First-principles data

compound  symmetry  theory  wavelength of the reflectance dip [nm]  R at the reflectance dip [%]
Fe1 Mn1 V1  P3m1  r2SCAN  510  53
Y3AsTe2  Immm  r2SCAN+rVV10  630  17
Fe2 Ge1 O9 Sr3  P-3m1  r2SCAN+U  570  14
Ni1 Ru1 Y2  Fm-3m  r2SCAN  450  41
La2 Te5  Cmcm  r2SCAN+rVV10  540  24
Cu3 In2 Pd1 Zr2  P-4m2  r2SCAN  500  37
P1 S3 Sc8 Se4  R-3m  r2SCAN  460  13
Cu3ZrTe4  P-43m  r2SCAN+rVV10  400  37
In2 Ni3 Sr1  P6/mmm  r2SCAN  500  36
Cu5 Mg1 Sc6  Cmmm  r2SCAN  500  37
As6 Ca3 Hf2 Y1  C2/m  r2SCAN  410  26
Ag1 Au3 La2  Fmmm  r2SCAN  390  24
Ce2YN3  Immm  r2SCAN  460  21
RuRhZnSi  F-43m  r2SCAN  710  41
Sn1 Zn3 Zr2  Fmmm  r2SCAN  480  42
HfCuGa  P63/mmc  r2SCAN  430  38
Mg1 Ru1 Si2  Cmcm  r2SCAN  720  42
Ca1 Fe3 Si2  P6/mmm  r2SCAN  530  46
Co1 Mn1 Pt1 Ti1  F-43m  r2SCAN  420  54
In2 Sn1 Y1  P4/mmm  r2SCAN  670  68
Fe3 Sc2 V1  P6₃/mmc  r2SCAN  440  50
Ca2 In3 Mg1 Zn4  P-4m2  r2SCAN  690  50
MoMnCo2  Fm-3m  r2SCAN  540  59
Al5 Ru6 Zn1  Immm  r2SCAN  520  25
Hf1 Ni9 Zr2  P4/mmm  r2SCAN  480  59
Nb1 Rh5 Y2 Zn2  P4/mbm  r2SCAN  440  45
Co1 Ge1 Sn1  F-43m  r2SCAN  410  34
ordered BaMg₀.₅Zn₀.₅Bi₂  I-4m2  r2SCAN+rVV10  720  24
Ba2CuGe3  Fmmm  r2SCAN  450  39
Ca1 Ni6 Zn6  Immm  r2SCAN  420  48
Al2 Fe1 Ir1  Fm-3m  r2SCAN  490  40
In1 Pd1 Y1 Zn1  F-43m  r2SCAN  440  37